First-principles data

| crystal | space group | case | method | remark | result | experimental value |
|---|---|---|---|---|---|---|
| TaMo3S5Te3 | Pm, No. 6 | Ta_Te^0 defect (site 1 of 3), supercell of 24 atoms | PBE+D3(BJ) | doubtful: the average over energy may be far from the value at the Fermi level itself, and can even change the other way | near-Fermi-level density of states (DOS, window half-width ≈ 0.4 eV) 0.337 states/eV per atom | - |
| CdZn5STe5 | P3m1 | In substituting for Cd, 1 in 4 | LDA | doubtful: it includes the strain energy of another functional's geometry | substitution energy E_sub 0.7 eV | - |
| Cd2SeTe | P3m1 | (11-20) surface, 4.5 Å film | PBE+D3 | doubtful: it includes the strain energy of another functional's geometry | γ_surf 0.3 J/m^2 | - |
| Cs2RbSn3Br9 | P-3m1, No. 164 | - | SevenNet-0 (machine-learned potential) | - | highest Γ-point phonon frequency of the simulation cell 148.8 cm^-1 | - |
| strontium monosilicide (SrSi) | - | thin film exposing the (100) face, ~9 Å thick, outermost Sr replaced by Ca | PBE | - | calculated band-gap energy 0.0 eV | - |
| InAlN2 | R-3m | (11-20) surface, 9.2 Å film | PBEsol | - | calculated band-gap energy 0.0 eV | Al0.5In0.5N (alloy, wurtzite, P63mc): optical gap 2.56 eV (film, sputtered on sapphire, degenerate n-type 10^20-10^21 cm-3, Burstein-Moss shifted) |
| MgZn2S2Se | P3m1 | (11-20) surface, 7.8 Å film | PBE0@PBE | - | calculated direct gap E_g,dir 4.311 eV | - |
| WMo | Cmme, No. 67 | (110) facet, film thickness 9.0 Å | PBE+rVV10L | doubtful: it includes the strain energy of another functional's geometry | γ_surf 3.6 J/m^2 | - |
| PbSnSTe | R3m, No. 160 | As_Te defect, 1 in every 7 substituted | PBE | - | lattice constant a 4.361 angstrom; unit-cell parameter c 21.49 angstrom; mean distance between the dopant and its 6 nearest neighbours 3.011 angstrom; change in average atomic volume -1.737 % | - |
| Mg2TiGeO6 | R3, No. 146 | - | PBE | - | electron effective mass m* 1.35 mₑ | - |
| TaV | P21/m, No. 11 | (100) facet, film thickness 5.5 Å | RPBE | - | E_vac − E_F 3.0 eV | - |
| HfTa2NbC4 | C2/m, No. 12 | V_Hf^0 defect, supercell of 32 atoms | r2SCAN | - | near-Fermi-level density of states (DOS, window half-width ≈ 0.4 eV) 0.247 states/eV per atom | - |